{"compound": "CaCoNiGa2", "space_group": "P42/mmc", "method": "MACE-MPA-0 (machine-learned potential)", "Hill shear modulus [GPa]": 29.35, "Young's modulus (Voigt–Reuss–Hill average) [GPa]": 77.17, "second-order elastic constant C11 [GPa]": 109.7, "second-order elastic constant C12 [GPa]": 35.50, "second-order elastic constant C13 [GPa]": 57.82, "second-order elastic constant C33 [GPa]": 105.8}
{"compound": "calcium chromate(VI) (CaCrO4)", "space_group": "Imma, No. 74", "method": "PET-OMAD-S (machine-learned potential)", "Hill shear modulus [GPa]": 20.58, "Young's modulus (Voigt–Reuss–Hill average) [GPa]": 52.51, "highest phonon frequency at q = 0 for the cell used in the calculation [1/cm]": 983.1, "Poisson's ratio (Voigt–Reuss–Hill average)": 0.276, "polycrystalline longitudinal sound velocity [km/s]": 4.602, "transverse sound velocity v_t of the polycrystalline aggregate [km/s]": 2.560}
{"compound": "CsNbCl6", "space_group": "F-43m", "method": "DFT (r2SCAN)", "Hill shear modulus [GPa]": 2.51, "Young's modulus (Voigt–Reuss–Hill average) [GPa]": 6.67, "second-order elastic constant C11 [GPa]": 8.60, "second-order elastic constant C12 [GPa]": 5.54, "second-order elastic constant C44 [GPa]": 3.48}
{"compound": "Li2CdSiTe4", "space_group": "I-42m, No. 121", "method": "PET-MAD-S 1.6 (machine-learned potential)", "Hill shear modulus [GPa]": 13.38, "Young's modulus (Voigt–Reuss–Hill average) [GPa]": 34.80, "second-order elastic constant C11 [GPa]": 43.12, "second-order elastic constant C12 [GPa]": 27.74, "second-order elastic constant C13 [GPa]": 20.89, "second-order elastic constant C33 [GPa]": 38.72}
{"compound": "ordered GaSb0.25P0.75", "space_group": "P63mc, No. 186", "method": "DFT (r2SCAN)", "Hill shear modulus [GPa]": 49.66, "Young's modulus (Voigt–Reuss–Hill average) [GPa]": 122.5, "second-order elastic constant C11 [GPa]": 147.9, "second-order elastic constant C12 [GPa]": 46.64, "second-order elastic constant C13 [GPa]": 30.87}
{"compound": "ordered TaCoGe0.5Si0.5", "space_group": "Pmc21, No. 26", "method": "MACE-MPA-0 (machine-learned potential)", "Hill shear modulus [GPa]": 113.7, "Young's modulus (Voigt–Reuss–Hill average) [GPa]": 297.1, "Poisson's ratio (Voigt–Reuss–Hill average)": 0.306, "polycrystalline longitudinal sound velocity [km/s]": 5.889, "transverse sound velocity v_t of the polycrystalline aggregate [km/s]": 3.110, "Debye temperature Θ_D from the average sound velocity [K]": 433.0}
{"compound": "ZnHg3STe3", "space_group": "Pmm2", "method": "Stillinger-Weber (force field)", "Hill shear modulus [GPa]": 16.52, "Young's modulus (Voigt–Reuss–Hill average) [GPa]": 44.66, "Poisson's ratio (Voigt–Reuss–Hill average)": 0.352, "polycrystalline longitudinal sound velocity [km/s]": 3.095, "transverse sound velocity v_t of the polycrystalline aggregate [km/s]": 1.479, "Debye temperature Θ_D from the average sound velocity [K]": 159.8}
{"compound": "ordered In0.75Ga0.25P", "space_group": "I-42m, No. 121", "system": "lattice parameters set to In3GaAs4 values", "method": "DFT-PBEsol", "Hill shear modulus [GPa]": 33.29, "Young's modulus (Voigt–Reuss–Hill average) [GPa]": 78.34, "second-order elastic constant C11 [GPa]": 72.75, "second-order elastic constant C12 [GPa]": 24.06, "second-order elastic constant C13 [GPa]": 24.21, "second-order elastic constant C33 [GPa]": 72.72}
{"compound": "FeCo2Ga", "space_group": "Fm-3m", "system": "at 6 GPa", "method": "SevenNet-0 (machine-learned potential)", "Hill shear modulus [GPa]": 61.57, "Young's modulus (Voigt–Reuss–Hill average) [GPa]": 166.8, "second-order elastic constant C11 [GPa]": 227.0, "second-order elastic constant C12 [GPa]": 172.4, "second-order elastic constant C44 [GPa]": 105.1, "Poisson's ratio (Voigt–Reuss–Hill average)": 0.354}
{"compound": "SnB2O3F2", "space_group": "P31m, No. 157", "method": "SevenNet-0 (machine-learned potential)", "Hill shear modulus [GPa]": 31.35, "Young's modulus (Voigt–Reuss–Hill average) [GPa]": 77.44, "second-order elastic constant C11 [GPa]": 171.4, "second-order elastic constant C12 [GPa]": 51.39, "second-order elastic constant C13 [GPa]": 14.55, "second-order elastic constant C33 [GPa]": 43.23}
{"compound": "EuMg5", "space_group": "F-43m, No. 216", "method": "MACE-MPA-0 (machine-learned potential)", "Hill shear modulus [GPa]": 13.32, "Young's modulus (Voigt–Reuss–Hill average) [GPa]": 34.98, "total energy with respect to the P6/mmm structure [meV/atom]": 24.59, "Poisson's ratio (Voigt–Reuss–Hill average)": 0.314, "polycrystalline longitudinal sound velocity [km/s]": 4.128, "transverse sound velocity v_t of the polycrystalline aggregate [km/s]": 2.152}
{"compound": "Hf2ScN", "space_group": "P63/mmc, No. 194", "method": "MACE-MPA-0 (machine-learned potential)", "Hill shear modulus [GPa]": 70.22, "Young's modulus (Voigt–Reuss–Hill average) [GPa]": 176.3, "second-order elastic constant C11 [GPa]": 254.0, "second-order elastic constant C12 [GPa]": 79.63, "second-order elastic constant C13 [GPa]": 52.55, "second-order elastic constant C33 [GPa]": 211.5}
{"compound": "NaLiPb2S3", "space_group": "Cm, No. 8", "method": "PET-MAD-S 1.6 (machine-learned potential)", "Hill shear modulus [GPa]": 15.56, "Young's modulus (Voigt–Reuss–Hill average) [GPa]": 38.35, "Poisson's ratio (Voigt–Reuss–Hill average)": 0.233, "polycrystalline longitudinal sound velocity [km/s]": 3.026, "transverse sound velocity v_t of the polycrystalline aggregate [km/s]": 1.786, "Debye temperature Θ_D from the average sound velocity [K]": 198.1}
{"compound": "ordered Cd0.2Mg0.8S0.6Te0.4", "space_group": "Imm2, No. 44", "method": "DFT-PBEsol", "Hill shear modulus [GPa]": 14.35, "Young's modulus (Voigt–Reuss–Hill average) [GPa]": 39.16, "Poisson's ratio (Voigt–Reuss–Hill average)": 0.364, "polycrystalline longitudinal sound velocity [km/s]": 4.391, "transverse sound velocity v_t of the polycrystalline aggregate [km/s]": 2.028}
{"compound": "CaMgPt4", "space_group": "F-43m, No. 216", "method": "SevenNet-0 (machine-learned potential)", "Hill shear modulus [GPa]": 23.47, "Young's modulus (Voigt–Reuss–Hill average) [GPa]": 66.98, "second-order elastic constant C11 [GPa]": 181.9, "second-order elastic constant C12 [GPa]": 138.0, "second-order elastic constant C44 [GPa]": 24.57, "Poisson's ratio (Voigt–Reuss–Hill average)": 0.427}
{"compound": "MgHg5S3Te3", "space_group": "P3m1, No. 156", "method": "DFT-PBEsol", "Hill shear modulus [GPa]": 12.33, "Young's modulus (Voigt–Reuss–Hill average) [GPa]": 34.01, "second-order elastic constant C11 [GPa]": 62.94, "second-order elastic constant C12 [GPa]": 40.15, "second-order elastic constant C13 [GPa]": 33.93, "second-order elastic constant C33 [GPa]": 80.70}
{"compound": "Co3Ni3Cu", "space_group": "Cm, No. 8", "method": "EAM (force field)", "Hill shear modulus [GPa]": 72.78, "Young's modulus (Voigt–Reuss–Hill average) [GPa]": 191.3, "Poisson's ratio (Voigt–Reuss–Hill average)": 0.314, "polycrystalline longitudinal sound velocity [km/s]": 5.503, "transverse sound velocity v_t of the polycrystalline aggregate [km/s]": 2.864, "Debye temperature Θ_D from the average sound velocity [K]": 427.3}
{"compound": "LuCu6S8", "space_group": "Fm-3m, No. 225", "method": "SevenNet-l3i5 (machine-learned potential)", "Hill shear modulus [GPa]": 8.13, "Young's modulus (Voigt–Reuss–Hill average) [GPa]": 23.53, "second-order elastic constant C11 [GPa]": 86.47, "second-order elastic constant C12 [GPa]": 66.75, "second-order elastic constant C44 [GPa]": 7.15, "Poisson's ratio (Voigt–Reuss–Hill average)": 0.447}
{"compound": "TiRu2Ni", "space_group": "P4/mmm", "system": "on the lattice of WRu2Ni", "method": "MACE-MPA-0 (machine-learned potential)", "Hill shear modulus [GPa]": 60.95, "Young's modulus (Voigt–Reuss–Hill average) [GPa]": 163.8, "second-order elastic constant C11 [GPa]": 292.3, "second-order elastic constant C12 [GPa]": 147.6, "second-order elastic constant C13 [GPa]": 174.3, "second-order elastic constant C33 [GPa]": 161.6}
{"compound": "ZnNi3S4", "space_group": "P-43m, No. 215", "method": "PET-OMat-S (machine-learned potential)", "Hill shear modulus [GPa]": 19.54, "Young's modulus (Voigt–Reuss–Hill average) [GPa]": 50.50, "second-order elastic constant C11 [GPa]": 71.75, "second-order elastic constant C12 [GPa]": 24.95, "second-order elastic constant C44 [GPa]": 17.32, "Poisson's ratio (Voigt–Reuss–Hill average)": 0.292}
{"compound": "SrMnWO6", "space_group": "P312", "method": "DFT (r2SCAN)", "Hill shear modulus [GPa]": 49.56, "Young's modulus (Voigt–Reuss–Hill average) [GPa]": 129.2, "second-order elastic constant C11 [GPa]": 241.7, "second-order elastic constant C12 [GPa]": 110.1, "second-order elastic constant C13 [GPa]": 63.73, "second-order elastic constant C33 [GPa]": 117.8}
{"compound": "CaSnCl4", "space_group": "C2/m", "method": "r²SCAN+rVV10", "Hill shear modulus [GPa]": 9.33, "Young's modulus (Voigt–Reuss–Hill average) [GPa]": 24.05, "Poisson's ratio (Voigt–Reuss–Hill average)": 0.288}
{"compound": "ScNi4Li", "space_group": "F-43m", "method": "SevenNet-l3i5 (machine-learned potential)", "Hill shear modulus [GPa]": 58.43, "Young's modulus (Voigt–Reuss–Hill average) [GPa]": 154.0, "second-order elastic constant C11 [GPa]": 202.1, "second-order elastic constant C12 [GPa]": 110.0, "second-order elastic constant C44 [GPa]": 68.53, "Poisson's ratio (Voigt–Reuss–Hill average)": 0.318}
{"compound": "Zr2TiCo3Cu6", "space_group": "Cmcm, No. 63", "method": "SevenNet-l3i5 (machine-learned potential)", "Hill shear modulus [GPa]": 28.64, "Young's modulus (Voigt–Reuss–Hill average) [GPa]": 80.94, "highest phonon frequency at q = 0 for the cell used in the calculation [1/cm]": 265.3, "ΔE vs. Fmmm order [meV/atom]": -5.491, "Poisson's ratio (Voigt–Reuss–Hill average)": 0.413, "polycrystalline longitudinal sound velocity [km/s]": 4.869}